Q: What does hybrid DFT (HSE06) give for a W atom occupying a Ta lattice site (W$_{Ta}$) in a sheet of PtTa$_{2}$Se$_{6}$ (1 in 6) (remark: doubtful)?
A: The workfunction is 5.09 eV.

Task: estimate the HSEsol result for a (11$\bar{2}$0)-oriented Co$_{6}$PdNi surface (space group P3m1) (5.0 Å film) (remark: doubtful: the run may have ended in a false, metastable or unconverged electronic or spin state).
Answer: workfunction 4.51 eV

Q: What does HSE12s give for a (010)-oriented Fe$_{5}$As surface (space group Cmmm) (5.9 Å film) (remark: doubtful)?
A: The workfunction is 4.56 eV.

Task: estimate the HSE12s result for a (001)-oriented LaNiCu$_{2}$ surface (space group P$\bar{1}$) (12.0 Å film).
Answer: workfunction 3.68 eV

Task: estimate the MS0 result for a neutral In monovacancy (V$_{In}$) in a sheet of InSb$_{2}$Te$_{4}$ (28-atom cell).
Answer: workfunction 4.54 eV

Q: What does WC give for the (100) surface of LaOsGe3 (space group I4mm) (4.4 Å film)?
A: The workfunction is 3.98 eV.

Q: What does PBEsol+D3(BJ) give for a (001)-oriented ZrGe$_{3}$ surface (space group Cmcm) (9.6 Å film)?
A: The workfunction is 4.26 eV.

Task: estimate the vdW-DF2 result for a (001)-oriented Cs$_{2}$VF$_{4}$ surface (space group I4/mmm) (21.9 Å film) (remark: not the ground state).
Answer: workfunction 1.87 eV

Task: estimate the hybrid DFT (HSE06) result for a (11$\bar{2}$0)-oriented WCr$_{3}$Al$_{2}$C$_{2}$ surface (space group P3m1) (7.2 Å film) (remark: doubtful).
Answer: workfunction 4.23 eV

Q: What does DFT (PBEsol) give for a (101)-oriented Ta$_{4}$GaB surface (space group P4/mcc) (9.6 Å film)?
A: The workfunction is 3.93 eV.

Q: What does vdW-DF2 give for the (11-20) surface of Ti2AgCu3 (space group P3m1) (4.0 Å film)?
A: The workfunction is 4.26 eV.

Q: What does BLYP give for a (001)-oriented MoSi$_{2}$ surface (space group Pnma) (16.7 Å film)?
A: The workfunction is 3.43 eV.
In experiments on MoSi2 (I4/mmm), the work function is 4.73 eV.

Task: estimate the BEEF-vdW result for a (100) thin film of SrPd$_{2}$P$_{4}$ (about 10 Å thick (on the ordered crystal's own axes)).
Answer: workfunction 4.68 eV

Q: What does r²SCAN+SOC give for a (100)-oriented Mg$_{3}$Rh$_{2}$Zn$_{4}$ surface (space group C2/m) (8.3 Å film)?
A: The workfunction is 3.78 eV.

Q: What does HSEsol give for a (010)-oriented Mg$_{6}$InGa$_{5}$ surface (space group C2/m) (6.4 Å film)?
A: The workfunction is 3.88 eV.

Task: estimate the DFT (PBEsol) result for a (11$\bar{2}$0)-oriented TiCo$_{2}$P$_{2}$ surface (space group P$\bar{3}$m1) (3.6 Å film).
Answer: workfunction 4.70 eV